Calculated properties

Task: estimate the r2SCAN result for Ag at the hcp Ru Σ7 (21-30)[0001] symmetric tilt GB (replacing ruthenium 2.7 Å from the grain-boundary plane, one solute atom for every 0.61 nm²) (remark: this method missed its lab check).
Answer: E_seg vs. substitutional solute in bulk Ru (E_seg < 0: segregation favored) -0.76 eV